Computed values

With ωB97X-D3(BJ), we obtain for the bimolecular gas-phase insertion step SiCl₂ + MoF₅ → Mo(SiCl₂F)F₄ a length of the first reactant's molybdenum–fluorine bond undergoing reaction of 1.81 Å, a Mo–F Mayer bond order in the first reactant (reacting bond) of 0.96 and a Mo Hirshfeld charge (first reactant) of 1.08 e.

With r2SCAN, we obtain for fluorine substituting for oxygen in amorphous indium gallium oxide with In:Ga = 3:1 (O site, original bond lengths 1.85 Å (Ga) and 2.17, 2.31, 2.32 Å (In), Fermi energy at the CBM, relative to ½F₂ and ½O₂) (remark: a learned potential made the glass; not checked against measurements; one site in one model) a formation energy in charge state +1 of -0.82 eV.

With PBEsol, we obtain for antipolar orthorhombic (Pbca) Hf₀.₅Zr₀.₅O₂ doped with 6.25 cat.% Si (coherent with the (001) plane of the polar phase at -2% biaxial strain, in its own most stable orientation, one SQS supercell (Hf₁₅Zr₁₅Si₂O₆₄)) (remark: not checked against measurements) a ΔE vs. polar Pca21 film of -1.7 meV per formula unit.

Calculations on As_W in tungstenite (tungsten disulfide) in P6₃/mmc with r2SCAN+rVV10 with HSE06 band edges (remark: such peaks were too low in GaN; this method missed its lab check on levels) yield a luminescence band maximum for radiative capture of an electron by the defect with charge 0 of 1.14 eV.

With PBE0-D3(BJ)//ωB97X-D3(BJ), we obtain for the gas-phase dissociative ionization e⁻ + Ru(PhEt)(cod) → Ru(PhEt)⁺ + cod + 2 e⁻ (PhEt: ethylbenzene, cod: 1,5-cyclooctadiene) (remark: not checked against measurements) a thermochemical threshold at 0 K of 9.77 eV.

With r2SCAN+rVV10, we obtain for CuInP₂S₆ (monolayer, structure type CuInP₂S₆) (at +1% biaxial strain, uniform polarization reversal at fixed lattice, starting with the dipole pointing up, s is the path length over all atoms) (remark: not checked against measurements) a height of the mobile cation above the layer's middle at s = 0.28 Å of 1.13 Å, a height of the mobile cation above the layer's middle at s = 0.65 Å of 0.83 Å, a height of the mobile cation above the layer's middle at s = 1.02 Å of 0.51 Å, a height of the mobile cation above the layer's middle at s = 1.45 Å of 0.23 Å, a height of the mobile cation above the layer's middle at s = 1.69 Å of 0.14 Å and a height of the mobile cation above the layer's middle at s = 1.95 Å of 0.00 Å.

Calculations on the gas-phase reaction NH3 + Si(O)(OSiH3)2 → Si(OH)(NH2)(OSiH3)2 (second reactant: a molecular model of a silanone, which is an Si=O; surface modeled: silica) with ωB97M-V//ωB97X-D3(BJ) (remark: not checked against measurements) yield a H(products) − H(reactants) at 298 K of -256.4 kJ mol⁻¹, a ΔG of reaction at 100 °C and 1 bar of -204.0 kJ mol⁻¹, a ΔG of reaction at 200 °C and 1 bar of -190.3 kJ mol⁻¹, a ΔG of reaction at 300 °C and 1 bar of -177.0 kJ mol⁻¹ and a ΔG of reaction at 400 °C and 1 bar of -164.0 kJ mol⁻¹.

Calculations on tetrakis(dimethylamido)molybdenum adsorbed on Si(100)-2×1:H, with a single H on every dimer atom (simulation cell cross-section 1.18 nm²) with transition-state theory on r2SCAN+rVV10 (remark: not checked against measurements; an electron probably moves on adsorption) yield a molecular desorption activation energy from the local Arrhenius slope at 250 °C of 0.61 eV, a log10 of the prefactor of molecular desorption in s⁻¹ at 250 °C of 18.2, a log10 of the molecular desorption rate constant in s⁻¹ at 150 °C of 11.0 and a log10 of the molecular desorption rate constant in s⁻¹ at 250 °C of 12.4.

Calculations on interstitial O in RhAl in Pm-3m (most stable site, O next to 2 Al) with r2SCAN (remark: rough, from a coarse k-mesh) yield an Ω_rel of 12.5 Å³.

Calculations on a nearest-neighbor Hᵢ–Hᵢ pair in rutile (titanium dioxide) (charge +2, C1 symmetry, atom: one of the defect's two H, with 1 O as neighbours) with r2SCAN (remark: the perfect host has unstable modes in r2SCAN) yield a H...O separation to the closest acceptor toward which the O-H bond is directed of 2.02 Å, a D···A distance (O–H···O, nearest acceptor faced by the bond) of 2.99 Å and an O-H···O angle to the nearest acceptor that the O-H bond points toward of 172 °.

Calculations on BH₂ adsorbed on (CH₃)₃CN-precovered Mo(110) with 2.9 (CH₃)₃CN per nm² (cell cross-section 1.75 nm^2) with rev-vdW-DF2 yield a minimum adsorbate–surface B–Mo distance of 2.15 Å, a minimum adsorbate–surface H–Mo distance of 2.09 Å and a maximum B-H bond length within the adsorbate of 1.25 Å.

With ωB97M-V without VV10//ωB97X-D3(BJ), we obtain for gaseous Zr(NH2)(NMe2) (name: amido(dimethylamido)zirconium) (remark: a ground state's spin is unsure; spin-contaminated) a μ of 0.96 D.

With rev-vdW-DF2, we obtain for SiH₂N(C(CH₃)(NCH(CH₃)₂))(CH(CH₃)₂) adsorbed on the (110) surface of CoSi₂ terminated by both Co and Si a N–Si bond distance in the adsorbate of 1.89 Å and a maximum Si-H bond length within the adsorbate of 1.50 Å.

With r2SCAN-D4//PBE0-D3(BJ), we obtain for the gas-phase reaction SiHMe(OEt)2 + NH3 → SiMe(NH2)(OEt)2 + H2 (remark: not checked against measurements; the barrier from the reactants' complex may be much higher) a HTS − ΣH(separated reactants) at 298 K, one step of 130.8 kJ mol⁻¹.

With binary-encounter-Bethe (BEB) theory on Hartree-Fock orbitals with an ωB97M-V threshold, we obtain for gaseous BMe2(OSiMe3) (name: dimethyl(trimethylsiloxy)borane) (remark: not checked against measurements) a total electron impact ionisation cross-section at 70 eV of 20.3 Å², a total electron impact ionisation cross-section at 100 eV of 19.8 Å², a total electron impact ionisation cross-section at 200 eV of 15.7 Å², a total electron impact ionisation cross-section at 500 eV of 9.22 Å² and a total electron impact ionisation cross-section at 1000 eV of 5.58 Å².

With ωB97M-V//ωB97X-D3(BJ), we obtain for the gas-phase ion-pair formation e⁻ + GaClI2 → GaI2⁺ + Cl⁻ + e⁻ (remark: not checked against measurements) a thermochemical threshold at 0 K of 7.80 eV.

Calculations on MeOH adsorbed on amorphous SiO2 with 4.1 F per nm² (not dissociated, surface concentration 0.69E14 cm-2) with r2SCAN+rVV10 (remark: not checked against measurements; one small patch, and a learned potential made the glass; the surface is metastable, as it has a lower form) yield an energy of adsorption, negative when adsorption is favorable of -0.48 eV.

With PBEsol on r2SCAN geometries, we obtain for Co_Ti in tetragonal TiAl₃ (titanium trialuminide) in I4/mmm (remark: not checked against measurements) a heat of solution of cobalt (references: bulk Co and bulk Ti) of 1.36 eV.

Calculations on wurtzite Al0.75Sc0.25N with Zn on 6.25% of the cation sites and compensating vacancies on 2.08% of the N sites (stress-free, one quasi-random Al33Sc12Zn3N47 cell) with LDA (remark: the same calculation in r2SCAN+rVV10 missed its lab check) yield an ε∞ perpendicular to c of 5.29 and an ε∞,∥ of 5.61.

With r2SCAN+rVV10//rev-vdW-DF2, we obtain for CH₃NCH₂ adsorbed on Si-terminated t-MoSi₂(112) (remark: the same calculation in rev-vdW-DF2 missed its lab check) an Ead (negative = bound) of -1.82 eV and a reaction energy to form it from the gases CH₄, NH₃ and H₂ of 1.67 eV.

Calculations on a surface Ru atom (bonded to 6 Al and 4 Ru, and to Ta and Cl of the adsorbate; 0.1 Å above the adsorbate-free surface's top heavy atom; one of 2 alike) beside reacted TaCl5 (split into Cl4Ta (on Al and Ru) and Cl (on Al and Ru)) on clean RuAl(110) (1.00 nm⁻² coverage) with PBEsol ΔSCF on r2SCAN+rVV10 geometries (remark: its lab check passed, but had no case like this; its calibration, in a metal, may not carry over; other products may be lower) yield a BE(Ru 3d5/2) relative to the Fermi edge with single-line experimental calibration of 279.18 eV.

Calculations on V_O with added Cl near the a-SiO₂/a-InGaZnO₄ interface (6.4 angstroms inside the InGaZnO₄ (amorphous) from interface 1) with HISS (remark: one site in one model; a nearby site is lower; a lower state of another sort isn't counted; a lower structure may be missing; not checked against measurements) yield a ΔE of the passivation reaction with Cl₂ molecules as reference, EF = midgap of a-InGaZnO₄ (ΔE < 0 exothermic) of -0.76 eV and a ΔE_pass for HCl → passivated defect + 1/2 H₂, EF at midgap of a-InGaZnO₄ (negative = exothermic) of 0.26 eV.

Calculations on the formation of the MoBr₄⁺/O⁻ ion pair in electron collisions with free MoOBr₄ molecules with PBE0-D3(BJ)//ωB97X-D3(BJ) (remark: not checked against measurements) yield a thermochemical threshold at 0 K of 11.41 eV.

Calculations on gaseous SeMe(SiH3) (name: methyl(silyl)selenium) with ωB97X-D3(BJ) yield a zero-point vibrational energy of 1.730 eV.